HP-clinoenstatite magnesium metasilicate, point defect C(O) (4-fold site), 4.17% C doping by DFT-r2SCAN => total magnetization of the cell 2 Bohr magnetons, highest spin magnetic moment among all atomic sites 0.976 Bohr magnetons
thorium nitride chloride (#129), point defect Se(Cl), on 1 of 16 sublattice sites by DFT-PBEsol (remark: doubtful: the moment doesn't fit the electron count, so bands are partly filled on this k-mesh) => total magnetization of the cell 0.586 Bohr magnetons, highest spin magnetic moment among all atomic sites 0.071 Bohr magnetons
S5 Se1 Sn3, point defect P(S) (site 2 of 2) in a sheet, on 1 of 20 sublattice sites by DFT-PBEsol => total magnetization of the cell 1 Bohr magnetons, highest spin magnetic moment among all atomic sites 0.247 Bohr magnetons
Al1 Ga5 In2 P8 (#156), neutral point defect V(In) (site 1 of 2), 48-atom simulation cell by DFT-PBEsol (remark: doubtful) => total magnetization of the cell 0.441 Bohr magnetons, highest spin magnetic moment among all atomic sites 0.075 Bohr magnetons
Br1 K3 O1 (#127), neutral point defect V(Br), 30-atom simulation cell by DFT (LDA) (remark: doubtful: the moment doesn't fit the electron count, so bands are partly filled on this k-mesh) => total magnetization of the cell 0.892 Bohr magnetons, highest spin magnetic moment among all atomic sites 0.009 Bohr magnetons
Mo1 S3 Se1 W1 (#164), point defect I(Se), on 1 of 6 sublattice sites by r2SCAN+D3(BJ)-ATM (remark: doubtful: the moment doesn't fit the electron count, so bands are partly filled on this k-mesh) => total magnetization of the cell 0.625 Bohr magnetons, highest spin magnetic moment among all atomic sites 0.136 Bohr magnetons
Ca2 Cl2 Te1 (#164), point defect Br(Te), on 1 of 6 sublattice sites by DFT (LDA) (remark: doubtful) => total magnetization of the cell 0.000 Bohr magnetons, highest spin magnetic moment among all atomic sites 0.000 Bohr magnetons
Cs2 Pd1 Se1 Te1 (#8), point defect Br(Te), on 1 of 7 sublattice sites by vdW-DF2 => total magnetization of the cell 1.001 Bohr magnetons, highest spin magnetic moment among all atomic sites 0.358 Bohr magnetons
Bi1 Cd1 Cl6 K1 (#149), neutral point defect F(i), 27-atom simulation cell by DFT-r2SCAN => total magnetization of the cell 1 Bohr magnetons, highest spin magnetic moment among all atomic sites 0.441 Bohr magnetons
AlBP2 (Pmn21), Zn substituting for Al, 1 in 8 by DFT-HSE06 (remark: doubtful) => total magnetization of the cell 0.250 Bohr magnetons, highest spin magnetic moment among all atomic sites 0.020 Bohr magnetons
triclinic copper(II) tungstate, point defect Nb(W), on 1 of 4 sublattice sites by DFT-r2SCAN (remark: not the ground state; doubtful: two programs disagree under PBEsol) => total magnetization of the cell 3.018 Bohr magnetons
ScCu4In3O8 (P2/m), P substituting for O (site 2 of 4), 1 in 16 by DFT-r2SCAN => total magnetization of the cell 1 Bohr magnetons, highest spin magnetic moment among all atomic sites 0.186 Bohr magnetons
silicon (#17), neutral point defect H(i), 72-atom simulation cell by r2SCAN+rVV10 => total magnetization of the cell 1 Bohr magnetons, highest spin magnetic moment among all atomic sites 0.155 Bohr magnetons
K1 O6 Sc1 Ti2 (#15), point defect Ca(Sc), on 1 of 4 sublattice sites by DFT-PBEsol => total magnetization of the cell 1 Bohr magnetons, highest spin magnetic moment among all atomic sites 0.364 Bohr magnetons
Cl3 In1 Mg1 (#221), neutral point defect Cl(In), 40-atom simulation cell by r2SCAN+rVV10 (remark: doubtful: the cell's symmetry or starting geometry may have kept it from a lower structure) => total magnetization of the cell 1.971 Bohr magnetons, highest spin magnetic moment among all atomic sites 0.728 Bohr magnetons
Ga3 In3 N8 Sc2 (#8), neutral point defect V(Ga) (site 3 of 3), 32-atom simulation cell by DFT-r2SCAN (remark: doubtful: the cell, or its vacuum, may be too small for this result) => total magnetization of the cell 1 Bohr magnetons, highest spin magnetic moment among all atomic sites 0.571 Bohr magnetons